{"formula": "Li₂BeGeSe₄", "sg": "I-4", "xc": "DFT-r2SCAN", "computed lowest direct bandgap [eV]": 2.702}
{"formula": "ringwoodite (Mg₂SiO₄)", "case": "uniaxially strained by -3% along [111]", "xc": "PET-MAD-S 1.6 (machine-learned potential)", "Tr(κL)/3 at 300 K [W/(m K)]": 34.30, "κ_lat ⊥ c at 300 K [W/(m K)]": 33.43, "phonon thermal conductivity along the c-axis at 300 K [W/(m K)]": 36.05, "mean κ_lat of the monoisotopic crystal at T = 300 K [W/(m K)]": 35.40, "measured": "unstrained Mg2SiO4 (forsterite, Pnma): thermal conductivity 3.3 W/(m K) (ceramic), thermal conductivity 5.12 W/(m K), thermal conductivity 3.336 W/(m K) (ceramic)"}
{"formula": "Ir₂RhPt", "sg": "Pmm2", "xc": "DFT-r2SCAN", "lattice parameter along the a axis [Å]": 2.728, "b [Å]": 3.845, "c-axis length [Å]": 5.464, "density ρ [g/cc]": 19.77, "mean nearest-neighbour distance [Å]": 2.682}
{"formula": "CoNi₃Ag₂", "sg": "P2/m", "case": "with the lattice vectors of CoNi₃Cu₂", "xc": "PBEsol+SOC", "computed Eg [eV]": 0.0}